DFT results

Crystal; System; Theory; Remark; Result
BMe3 adsorbed on amorphous SiO2 with 4.1 OH per nm²; coverage 0.69 per nm², intact; rev-vdW-DF2//r²SCAN+rVV10; "the same calculation in r2SCAN+rVV10 missed its lab check; one small patch, and a learned potential made the glass; the surface is metastable, as it has a lower form"; E_ads (negative for stable adsorption) -0.52 eV
Pt(MeCp)Me3 adsorbed on bare Si(100), with buckled dimers (p(2×2)); coverage 0.85 per nm², intact; r²SCAN+rVV10; "this method missed its lab check; partly dissociated, with a bond stretched by over 18%; at best metastable, as a reacted form is lower in r2SCAN+rVV10"; E_ads (negative for stable adsorption) -1.81 eV
AlMe3 adsorbed on aminated monoclinic HfO2(001), with 3.8 bridging NH2 and 3.8 bridging OH per nm²; coverage 0.95 per nm², intact; RPA@PBEsol//r²SCAN+rVV10; "not checked against measurements; counts from the monomer, though the vapour can be largely dimers; the surface is metastable, as it has a lower form"; E_ads (negative for stable adsorption) -1.32 eV
adsorption system of WO2Cl2 on hydroxylated Al2O3(0001) (α phase), 15.3 bridging OH nm^-2; coverage 0.73 per nm², intact; RPBE-D3//r²SCAN+rVV10; "not checked against measurements; a bond of the surface opens"; E_ads (negative for stable adsorption) -1.10 eV
CH2 adsorbed on the clean Ru(0001) surface; coverage 0.99 per nm², intact; RPBE; the same calculation in r2SCAN+rVV10 missed its lab check; E_ads (negative for stable adsorption) -4.09 eV
SF6 adsorbed on β-Si3N4(0001) with 6.0 OH and 6.0 NH per nm²; coverage 0.67 per nm², intact; r²SCAN+rVV10; "not checked against measurements; the surface is metastable, as it has a lower form"; E_ads (negative for stable adsorption) -0.30 eV
aniline adsorbed on bare bixbyite In2O3(111); coverage 0.56 per nm², intact; RPBE-D3//r²SCAN+rVV10; -; E_ads (negative for stable adsorption) -1.37 eV
SiF3I(ads) on Si-terminated TiSi2(111), C54 phase; -; optB88-vdW//rev-vdW-DF2; the same calculation in rev-vdW-DF2 missed its lab check; "adsorption energy (negative values indicate binding) -0.42 eV; E_form using HF, SiH4, HI and H2 gases as references -5.01 eV"
MgCp2 adsorbed on bare rutile SnO2(110); coverage 0.78 per nm², intact; RPBE-D3//r²SCAN+rVV10; "not checked against measurements; partly dissociated, with a bond stretched by over 18%; depends on the slab's thickness"; E_ads (negative for stable adsorption) -2.75 eV
Ga(NEt2)3 adsorbed on bare Cu(111); coverage 0.67 per nm², intact; vdW-DF2; "the same calculation in r2SCAN+rVV10 missed its lab check; counts from the monomer, though the vapour can be largely dimers"; E_ads (negative for stable adsorption) -0.88 eV
CoCp2 adsorbed on bare anatase TiO2(101); coverage 0.86 per nm², intact; r²SCAN+rVV10; "not checked against measurements; the gap nearly closes, so it's sensitive to the cell and method"; E_ads (negative for stable adsorption) -1.17 eV
HF on the 2×1 reconstructed Ge(100) surface terminated by one Cl per dimer atom; coverage 0.78 per nm², intact; HSE06-D3//r²SCAN+rVV10; not checked against measurements; E_ads (negative for stable adsorption) -0.32 eV